Simulation summary

compound & symmetry & system & theory & remark & Bader charge of the Ar atom (defect charge +3) [e] \\
\hline
ordered inverse spinel Zn$_{2}$SnO$_{4}$ & P4$_{1}$22 & interstitial argon & r²SCAN & the guest may have taken a host atom's site; this charge state isn't settled & 0.00 \\